First-principles data

One impact of a neutral 35 eV Ar atom on Si-CH3-capped amorphous SiO2 with 4.1 groups per nm² (0° incidence, line of flight 0.98 Å from a H atom sitting 1.2 Å above the top and 1.54 Å from another H atom sitting 1.4 Å above the top, T_slab = 0 K, depths below the topmost host atom (negative above)) was studied in r2SCAN molecular dynamics (remark: one trajectory, not a mean; a learned potential made the glass), where its depth of the incident particle at 36.3 fs equals -0.08 Å, its depth of the incident particle at 40.5 fs equals 0.26 Å, its depth of the incident particle at 91.6 fs equals 3.21 Å, its depth of the incident particle at 221.8 fs equals 3.59 Å, its depth of the incident particle at 327.3 fs equals 0.68 Å and its depth of the incident particle at 485.2 fs equals -2.74 Å.

Within r2SCAN molecular dynamics, one impact of a neutral 50 eV Ar atom on Si(100)-(2×1) with H-saturated dimers (1 H on each dimer Si) (normally incident, offset 0.1 Å from the centre of the widest interatomic gap at the top, straight-line path 1.91 Å from one Si 1.2 Å below the top and 0.15 Å from a second Si 2.5 Å below the top, Ts = 0 K, at maximum projectile force) (remark: the slab is thin for this impact; one trajectory, not a mean) is found to have a signed depth of the projectile from the uppermost host atom (positive downward) of 1.34 Å.

One impact of a neutral 25 eV Ne atom on monoclinic HfO2(-111) after fluorination to a coverage of 18.3 F/nm² (normally incident, aimed 1.14 Å from F at height 1.0 Å and 1.30 Å from Hf at depth 0.5 Å, substrate temperature 0 K, depths relative to the highest substrate atom, negative above it) was studied in r2SCAN molecular dynamics (remark: one trajectory, not a mean), where its depth of the incident particle at 31.8 fs equals 0.12 Å, its depth of the incident particle at 65.4 fs equals 1.11 Å, its depth of the incident particle at 107.3 fs equals 2.19 Å, its depth of the incident particle at 149 fs equals 2.33 Å and its depth of the incident particle at 223.6 fs equals 1.81 Å.